With r2SCAN+rVV10, we obtain for a surface O atom (bonded to 3 Hf, and to Hf of the adsorbate; 1.2 Å below the adsorbate-free surface's top heavy atom) beside the adsorbed product of the step O-H* + Hf(MeCp)2Me(OMe) → O-Hf(MeCp)Me(OMe)* + MeCpH on OH-terminated m-HfO2(-111) (terminal OH: 2.3 nm⁻², bridging OH: 2.3 nm⁻²) (coverage 0.76 × 10¹⁴ cm⁻²) (remark: the product may have lower forms) a shortest O–Hf bond of 2.19 Å, a d_max(O–Hf) of 2.29 Å and an O–Hf bond length to the adsorbate of 2.16 Å.